{"compound": "AgRuMo4W2", "space_group": "Pmmm, no. 47", "method": "PBEsol", "frequency of the lowest Γ-point optical mode (negative values denote imaginary frequencies) [cm-1]": 71.01}
{"compound": "Al4NAs3", "space_group": "Amm2, no. 38", "method": "PBEsol", "frequency of the lowest Γ-point optical mode (negative values denote imaginary frequencies) [cm-1]": 61.55}